DFT results

According to r2SCAN-D4/SMD//B3LYP-D4, the cleavage of the Si-N bond in Si(NHSiH₃)₂(NH₂)-NHSiH₃ (Si3N4 cluster model) by aqueous HF in the presence of H₃PO₄ (1 M pre-complexed etchant, +3 explicit H2O, associative route) (remark: this method missed its lab check; the change with temperature is unreliable; ωB97M-V's Si-N barriers are far below those from measured etch rates) has a decadic logarithm of the Eyring–Polanyi rate per bond in s⁻¹ at 80 °C with the pre-formed etchant complex at 1 mol dm⁻³ of 7.6 and a decadic logarithm of the Eyring–Polanyi rate per bond in s⁻¹ at 160 °C with the pre-formed etchant complex at 1 mol dm⁻³ of 7.3.
According to r2SCAN, vacancy-mediated antimony diffusion in orthorhombic IrSi in Pnma, no. 62 (Si sublattice, paired with V_Si, lattice parameters b < a < c) has a Bader charge on Sb at the saddle point of 0.80 e, a Sb magnetic moment at the saddle point of 0 Bohr magnetons, a relaxation volume at the saddle point of 6.8 Å3, a nearest antimony-iridium distance at the transition state of 2.56 Å and a nearest antimony-silicon distance at the transition state of 2.81 Å.
At the HSE06 level, an O(N)-Be(Al) pair in 2H-AlN (global-minimum configuration found for each charge state) (remark: not checked against measurements) shows a relaxation volume in charge state 0 of -4.1 Å3, a strain derivative of the formation energy in charge state 0 under tensile biaxial strain in the (001) plane of 53 meV/%, a dE_f/dε for uniaxial stress ∥ [100] (ε > 0 in tension, q = 0, min. over orientations) of 0 meV/% and a rate of change of the formation energy with uniaxial-stress tensile strain along [100], q = 0, highest value over orientations of 56 meV/%.
According to r2SCAN+rVV10, a Si atom (bonded to 2 C and 2 Cl) of intact adsorbed SiMe2Cl2 on bare Ir(111) (coverage 0.98 per nm²) (remark: at best metastable, as a reacted form is lower) has a bond length d(Si-C) of 1.84 Å, a shortest Si-Cl bond distance of 2.05 Å, a longest Si–Cl bond length of 2.12 Å and a perpendicular height above the outermost heavy atom of the adsorbate-free substrate of 3.9 Å.
According to r2SCAN molecular dynamics, the recoil ejection of SiH from the surface of (2×1)-reconstructed silicon (100) surface with one hydrogen atom bonded to each dimer atom (group recoil of SiH at polar 50° from the outward normal, random open azimuth, Si of the group 1.39 Å below the topmost atom with 3 bonds to surface Si atoms, 1.18 nm² slab cell, 0 K) (remark: this method missed its lab check on differences between elements' cohesive energies; it passes close to another atom) has a threshold recoil energy for ejection of Si as SiH₂ of 9.88 eV.
According to RPBE at r2SCAN's lattice, a Hᵢ-Ga(As) pair in zinc blende GaAs (charge -1, Cs symmetry, local vibrational mode: the highest of 3, an asymmetric Ga-H-Ga stretch) (remark: the cell may be too small; rough, as the stretch pulls hard on its neighbours) has a harmonic mode frequency ω (64-site supercell, Brillouin zone sampled at one point) of 1606 cm^-1.
At the PBE0-D3(BJ)//ωB97X-D3(BJ) level, gaseous Co(CH3NC(CH2)NCH3)(Me-amd) (Me-amd: N,N'-dimethylacetamidinate) (remark: the singlet is spin-contaminated, so the true gap may be twice this; a ground state's spin is unsure) shows an energy of the singlet relative to the quintet of 19.6 kJ/mol.
At the r2SCAN+rVV10 level, the reaction NH2* + HCOOH → O2CH* + NH3 (surface group's replacement) on GaN (101̄0) facet with one Ga–NH₂ bond per top Ga and one N–H bond per top N (simulation box cross-sectional area: 0.99 nm2) (remark: the saddle covers only a later part of the step; charges from the smooth valence density) shows an AIM charge of the reacting Ga atom in the transition structure of 1.70 e, an AIM charge of the reacting N atom in the transition structure of -1.33 e, an AIM charge of the reacting O atom in the transition structure of -1.28 e and an AIM charge of the reacting H atom in the transition structure of 0.45 e.